| Formula | Space group | Case | Functional | Result |
|---|---|---|---|---|
| CuAu-I ordered InGaAs2 | P-4m2 | Be on Ga's site next to Si on In's site, In and Ga in alternate (001) planes (the real alloy is mostly random), charge 0 | DFT (r2SCAN) | Bader charge of As (one atom 1.3 Å from the defect's centre) -0.93 e; Bader charge of As (one atom 3.1 Å from the defect's centre, the lower in value of 2 sorts there) -0.94 e; Bader charge of As (one atom 3.1 Å from the defect's centre, the higher in value of 2 sorts there) -0.75 e; Bader charge of As (one atom 3.2 Å from the defect's centre, the lower in value of 2 sorts there) -0.94 e; Bader charge of As (one atom 3.2 Å from the defect's centre, the higher in value of 2 sorts there) -0.75 e; Bader charge of Ga (mean over 2 atoms 3.5 Å from the defect's centre) 0.67 e |
| bare GaAs(110) | - | surface As atom (bonded to 3 Ga, and to W of the adsorbate; 0.2 Å below the adsorbate-free surface's top heavy atom) beside intact adsorbed WF6, coverage 0.74 per nm² | r2SCAN on r2SCAN+rVV10 geometries | Bader charge of As (ground state) -0.61 e; Bader charge of As (with the core hole, counting its charge) -0.71 e |